According to r2SCAN+U, monoclinic CrV₂O₆ (C2/m, No. 12) has a 3d orbital population per Cr atom (occupied states) of 4.0, a normalized first moment of the occupied Cr 3d projected density of states about E_F of -3.48 eV, a 3d orbital population per V atom (occupied states) of 2.9, a normalized first moment of the occupied V 3d projected density of states about E_F of -5.12 eV, a 2p orbital population per O atom (occupied states) of 4.8 and a normalized first moment of the occupied O 2p projected density of states about E_F of -4.72 eV.
At the r2SCAN meta-GGA level, Na2CN2 (C2/m) shows a 2p orbital population per C atom (occupied states) of 2.0, an occupied C 2p band centre relative to the VBM of -4.66 eV, a 2p orbital population per N atom (occupied states) of 4.1 and an occupied N 2p band centre relative to the VBM of -2.78 eV.
According to r2SCAN+rVV10, tetragonal Cs₂TiBr₂F₄ (I4/mmm, No. 139) has a 2p orbital population per F atom (occupied states) of 5.6 and an occupied F 2p band centre relative to the VBM of -3.36 eV.
At the r2SCAN meta-GGA level, La2MnO2Se2 (P-4m2) shows a 2p orbital population per O atom (occupied states) of 4.7, an occupied O 2p band centre relative to the VBM of -2.63 eV, a 4p orbital population per Se atom (occupied states) of 4.9 and an occupied Se 4p band centre relative to the VBM of -1.74 eV.
According to r2SCAN meta-GGA, diamond cubic Sn has a 5s orbital population per Sn atom (occupied states) of 1.4, a normalized first moment of the occupied Sn 5s projected density of states about E_F of -7.85 eV, a 5p orbital population per Sn atom (occupied states) of 2.6 and a normalized first moment of the occupied Sn 5p projected density of states about E_F of -3.00 eV.
According to r2SCAN meta-GGA, cubic ScNiPdAl (F4̄3m, No. 216) has a 3p orbital population per Al atom (occupied states) of 2.5 and a normalized first moment of the occupied Al 3p projected density of states about E_F of -3.11 eV.
According to r2SCAN meta-GGA, orthorhombic Ca₃Rh₂As₂ (Pbcm, No. 57) has a 4d orbital population per Rh atom (occupied states) of 8.7, a normalized first moment of the occupied Rh 4d projected density of states about E_F of -2.49 eV, a 4s orbital population per As atom (occupied states) of 1.7, a normalized first moment of the occupied As 4s projected density of states about E_F of -11.53 eV, a 4p orbital population per As atom (occupied states) of 4.3 and a normalized first moment of the occupied As 4p projected density of states about E_F of -3.55 eV.
At the r2SCAN meta-GGA level, orthorhombic RhPTe (Pbca, No. 61) shows a 5p orbital population per Te atom (occupied states) of 4.0 and an occupied Te 5p band centre relative to the VBM of -3.76 eV.
At the r2SCAN meta-GGA level, hexagonal CePd₂Ga₃ (P6/mmm, No. 191) shows a 5d orbital population per Ce atom (occupied states) of 2.1, a normalized first moment of the occupied Ce 5d projected density of states about E_F of -2.41 eV, a 4f orbital population per Ce atom (occupied states) of 1.1, a normalized first moment of the occupied Ce 4f projected density of states about E_F of -0.39 eV, a 4d orbital population per Pd atom (occupied states) of 9.2 and a normalized first moment of the occupied Pd 4d projected density of states about E_F of -3.50 eV.
According to r2SCAN meta-GGA, monoclinic Zr₂NiSb (P2₁/m, No. 11) has a 4d orbital population per Zr atom (occupied states) of 3.1, a normalized first moment of the occupied Zr 4d projected density of states about E_F of -1.98 eV, a 3d orbital population per Ni atom (occupied states) of 8.8, a normalized first moment of the occupied Ni 3d projected density of states about E_F of -2.25 eV, a 5s orbital population per Sb atom (occupied states) of 1.5 and a normalized first moment of the occupied Sb 5s projected density of states about E_F of -10.43 eV.
According to r2SCAN meta-GGA, monoclinic TlAgO(SeO₄) (C2/c, No. 15) has a 6s orbital population per Tl atom (occupied states) of 0.9, an occupied Tl 6s band centre relative to the VBM of -5.53 eV, a 6p orbital population per Tl atom (occupied states) of 0.7, an occupied Tl 6p band centre relative to the VBM of -4.32 eV, a 4d orbital population per Ag atom (occupied states) of 9.9 and an occupied Ag 4d band centre relative to the VBM of -0.98 eV.
According to r2SCAN meta-GGA, orthorhombic Ba₂InSi (Amm2, No. 38) has a 3p orbital population per Si atom (occupied states) of 3.6 and a normalized first moment of the occupied Si 3p projected density of states about E_F of -1.69 eV.
At the r2SCAN meta-GGA level, Rh2PdSn4 (R-3m) shows a 5p orbital population per Sn atom (occupied states) of 2.4 and a normalized first moment of the occupied Sn 5p projected density of states about E_F of -3.36 eV.
At the r2SCAN meta-GGA level, CaFe6As4 (P-6m2) shows a 3d orbital population per Fe atom (occupied states) of 6.7, a normalized first moment of the occupied Fe 3d projected density of states about E_F of -2.94 eV, a 4s orbital population per As atom (occupied states) of 1.7, a normalized first moment of the occupied As 4s projected density of states about E_F of -12.12 eV, a 4p orbital population per As atom (occupied states) of 4.1 and a normalized first moment of the occupied As 4p projected density of states about E_F of -4.31 eV.
According to r2SCAN+U, monoclinic La₂CoInO₆ (P2₁/c, No. 14) has a 5s orbital population per In atom (occupied states) of 0.5, an occupied In 5s band centre relative to the VBM of -5.48 eV, a 5p orbital population per In atom (occupied states) of 0.6, an occupied In 5p band centre relative to the VBM of -3.41 eV, a 2p orbital population per O atom (occupied states) of 4.9 and an occupied O 2p band centre relative to the VBM of -2.12 eV.
At the r2SCAN+U level, monoclinic YMnTeO₆ (C2/c, No. 15) shows a 5p orbital population per Te atom (occupied states) of 1.2, an occupied Te 5p band centre relative to the VBM of -6.46 eV, a 2p orbital population per O atom (occupied states) of 5.0 and an occupied O 2p band centre relative to the VBM of -3.56 eV.
According to r2SCAN meta-GGA, La3Ru2Ga7 (Cmmm) has a 5d orbital population per La atom (occupied states) of 2.3, a normalized first moment of the occupied La 5d projected density of states about E_F of -2.29 eV, a 4f orbital population per La atom (occupied states) of 0.1, a normalized first moment of the occupied La 4f projected density of states about E_F of -1.63 eV, a 4d orbital population per Ru atom (occupied states) of 7.5 and a normalized first moment of the occupied Ru 4d projected density of states about E_F of -2.97 eV.
At the r2SCAN+U level, BiFePaO5 (C2/c) shows a 6s orbital population per Bi atom (occupied states) of 1.8, an occupied Bi 6s band centre relative to the VBM of -9.45 eV, a 6p orbital population per Bi atom (occupied states) of 1.3, an occupied Bi 6p band centre relative to the VBM of -4.80 eV, a 3d orbital population per Fe atom (occupied states) of 6.1 and an occupied Fe 3d band centre relative to the VBM of -3.55 eV.
At the r2SCAN meta-GGA level, tetragonal FeNi₁₄P (P4/mmm, No. 123) shows a 3d orbital population per Fe atom (occupied states) of 6.6, a normalized first moment of the occupied Fe 3d projected density of states about E_F of -3.59 eV, a 3d orbital population per Ni atom (occupied states) of 8.8, a normalized first moment of the occupied Ni 3d projected density of states about E_F of -2.34 eV, a 3p orbital population per P atom (occupied states) of 3.8 and a normalized first moment of the occupied P 3p projected density of states about E_F of -6.01 eV.
According to r2SCAN+rVV10, triclinic NaTcCl₄ (P1̄, No. 2) has a 4d orbital population per Tc atom (occupied states) of 5.4, an occupied Tc 4d band centre relative to the VBM of -2.96 eV, a 3p orbital population per Cl atom (occupied states) of 5.4 and an occupied Cl 3p band centre relative to the VBM of -2.25 eV.
At the r2SCAN meta-GGA level, orthorhombic La₃Rh₃Si₂ (Pnma, No. 62) shows a 5d orbital population per La atom (occupied states) of 2.1, a normalized first moment of the occupied La 5d projected density of states about E_F of -2.36 eV, a 4f orbital population per La atom (occupied states) of 0.2, a normalized first moment of the occupied La 4f projected density of states about E_F of -1.91 eV, a 4d orbital population per Rh atom (occupied states) of 8.4 and a normalized first moment of the occupied Rh 4d projected density of states about E_F of -2.66 eV.
At the r2SCAN+rVV10 level, triclinic C₈H₁₂Cl₂N₂O₂ (P1̄, No. 2) shows a 2p orbital population per N atom (occupied states) of 3.3, an occupied N 2p band centre relative to the VBM of -4.90 eV, a 3p orbital population per Cl atom (occupied states) of 5.1 and an occupied Cl 3p band centre relative to the VBM of -2.61 eV.
At the r2SCAN meta-GGA level, orthorhombic Pd₃PtBi₂ (Immm, No. 71) shows a 6p orbital population per Bi atom (occupied states) of 3.0 and a normalized first moment of the occupied Bi 6p projected density of states about E_F of -3.81 eV.
At the r2SCAN meta-GGA level, monoclinic La₃Re₂O₁₀ (C2/m, No. 12) shows a 5d orbital population per La atom (occupied states) of 1.1, an occupied La 5d band centre relative to the VBM of -4.49 eV, a 4f orbital population per La atom (occupied states) of 0.2, an occupied La 4f band centre relative to the VBM of -3.39 eV, a 5d orbital population per Re atom (occupied states) of 4.2 and an occupied Re 5d band centre relative to the VBM of -5.70 eV.
At the r2SCAN+U level, FeGa2GeO6 (C2/c) shows a 4s orbital population per Ge atom (occupied states) of 0.6, an occupied Ge 4s band centre relative to the VBM of -9.69 eV, a 4p orbital population per Ge atom (occupied states) of 0.9, an occupied Ge 4p band centre relative to the VBM of -6.68 eV, a 2p orbital population per O atom (occupied states) of 5.0 and an occupied O 2p band centre relative to the VBM of -4.70 eV.
According to r2SCAN+rVV10, C12H18Cl2N2O2 (P-1) has a 2p orbital population per C atom (occupied states) of 2.8, an occupied C 2p band centre relative to the VBM of -5.05 eV, a 1s orbital population per H atom (occupied states) of 0.6, an occupied H 1s band centre relative to the VBM of -5.68 eV, a 2p orbital population per O atom (occupied states) of 5.0 and an occupied O 2p band centre relative to the VBM of -3.01 eV.
According to r2SCAN+U, monoclinic Y₂VO₅ (C2/c, No. 15) has a 4d orbital population per Y atom (occupied states) of 1.1, an occupied Y 4d band centre relative to the VBM of -4.74 eV, a 3d orbital population per V atom (occupied states) of 3.0, an occupied V 3d band centre relative to the VBM of -4.35 eV, a 2p orbital population per O atom (occupied states) of 4.9 and an occupied O 2p band centre relative to the VBM of -4.34 eV.
According to r2SCAN meta-GGA, n = 3 Ruddlesden–Popper Sr₄Ti₃O₁₀ has a 3d orbital population per Ti atom (occupied states) of 2.0, an occupied Ti 3d band centre relative to the VBM of -3.28 eV, a 2p orbital population per O atom (occupied states) of 5.1 and an occupied O 2p band centre relative to the VBM of -2.14 eV.
According to r2SCAN+rVV10, rhombohedral UBr₂F (R3m, No. 160) has a 2p orbital population per F atom (occupied states) of 5.4 and an occupied F 2p band centre relative to the VBM of -7.59 eV.
According to r2SCAN meta-GGA, La3Ir4Sn13 (Pm-3n) has a 5s orbital population per Sn atom (occupied states) of 1.4, a normalized first moment of the occupied Sn 5s projected density of states about E_F of -7.40 eV, a 5p orbital population per Sn atom (occupied states) of 2.5 and a normalized first moment of the occupied Sn 5p projected density of states about E_F of -3.23 eV.
According to r2SCAN meta-GGA, half-Heusler TaRhSn has a 5p orbital population per Sn atom (occupied states) of 3.0 and an occupied Sn 5p band centre relative to the VBM of -2.62 eV.
According to r2SCAN+rVV10, orthorhombic CrGeOS (Amm2, No. 38) has a 3d orbital population per Cr atom (occupied states) of 4.6, a normalized first moment of the occupied Cr 3d projected density of states about E_F of -2.69 eV, a 4s orbital population per Ge atom (occupied states) of 1.6, a normalized first moment of the occupied Ge 4s projected density of states about E_F of -7.37 eV, a 4p orbital population per Ge atom (occupied states) of 1.6 and a normalized first moment of the occupied Ge 4p projected density of states about E_F of -4.34 eV.